Computed values

crystal & symmetry & functional & remark & ΔE$_{f}$ [eV atom⁻¹] & measured \\
\hline
Sr$_{2}$AlTaO$_{6}$ & C2/m & MACE-MPA-0 (machine-learned potential) & - & -3.23 & - \\
Si$_{3}$CGe$_{2}$ & P3m1 & revTPSS & doubtful: it includes the strain energy of another functional's geometry & 0.29 & - \\
CdBe$_{5}$Se$_{6}$ & P3m1 & LDA & doubtful: it includes the strain energy of another functional's geometry & -0.70 & - \\
InAl$_{2}$Bi$_{3}$ & I$\bar{4}$m2 & PBE & doubtful: it includes the strain energy of another functional's geometry & 0.05 & - \\
Mo$_{2}$SeTe$_{3}$ & P3m1 & PBE+D3(BJ) & - & -0.35 & - \\
In$_{4}$P$_{2}$AsSb & R3m & MACE-MPA-0+D3(BJ) (machine-learned potential) & - & -0.11 & - \\
Y2Ge2O5 & P-3m1 & PBE & doubtful: it includes the strain energy of another functional's geometry & -2.11 & - \\
LaScSb$_{4}$ & Amm2 & PBE & - & -0.66 & - \\
In5BN6 & P3m1 & PBEsol & - & 0.10 & - \\
Ta2AsP & Imm2 & PET-OMat-S (machine-learned potential) & - & -0.72 & - \\
GaBN$_{2}$ & P$\bar{6}$m2 & LDA & - & -0.14 & - \\
LuCo$_{3}$Ag$_{2}$ & P6/mmm & PET-OMat-S (machine-learned potential) & - & 0.09 & - \\
LiLaP$_{2}$O$_{7}$ & I$\bar{4}$m2 & MACE-MPA-0 (machine-learned potential) & - & -2.32 & - \\
ZrSnP$_{2}$I$_{2}$ & Pm & r2SCAN & doubtful: it includes the strain energy of another functional's geometry & -0.50 & - \\
Ni2AlAsO6 & Cmcm & PBE+U & - & -1.77 & - \\
Al$_{3}$SbAs$_{2}$ & P3m1 & MACE-MPA-0 (machine-learned potential) & - & -0.35 & - \\
LuFeIn3 & P4/mmm & PBE & - & -0.11 & - \\
ZrMoTe$_{4}$ & P2/m & r2SCAN & doubtful: it includes the strain energy of another functional's geometry & -0.53 & - \\
Ti$_{2}$NbCN$_{2}$ & P3m1 & PBEsol & - & -1.45 & - \\
TiRuIr$_{2}$O$_{8}$ & Cmm2 & SCAN & doubtful: it includes the strain energy of another functional's geometry & -1.57 & - \\
HfMn & Pm$\bar{3}$m & AM05 & doubtful: the cell isn't fully relaxed & -0.13 & - \\
GeSb2Te4 & R3m & r2SCAN+rVV10 & doubtful: it includes the strain energy of another functional's geometry & -0.10 & GeSb2Te4 (phase not stated): formation enthalpy = -92 kJ/mol \\
Ba$_{2}$AlTaO$_{6}$ & P4/mmm & MACE-MPA-0+D3(BJ) (machine-learned potential) & - & -3.17 & - \\
CoNiSi$_{4}$ & P4/mmm & MACE-MPA-0 (machine-learned potential) & - & -0.45 & - \\
GeAs$_{2}$S$_{2}$Te$_{2}$ & R3m & r2SCAN & doubtful: it includes the strain energy of another functional's geometry & 0.11 & - \\
Ag$_{3}$CuPd$_{2}$Sn$_{2}$ & Pm & LDA & doubtful: it includes the strain energy of another functional's geometry & -0.19 & - \\
Au4InP & F-43m & PBE & doubtful: it includes the strain energy of another functional's geometry & 0.23 & - \\
RbCa$_{4}$AsO$_{3}$ & P$\bar{6}$m2 & r2SCAN & - & -2.12 & - \\
MgCdPb$_{2}$O$_{4}$ & P4mm & LDA & doubtful: it includes the strain energy of another functional's geometry & -1.45 & - \\
La$_{2}$GeMoN$_{4}$ & P$\bar{6}$m2 & PBE & - & -0.33 & - \\
SnGe$_{3}$O$_{8}$ & C2/m & SCAN & doubtful: it includes the strain energy of another functional's geometry & -1.83 & - \\
LiLaHfTiO$_{6}$ & F$\bar{4}$3m & LAK & - & -3.42 & - \\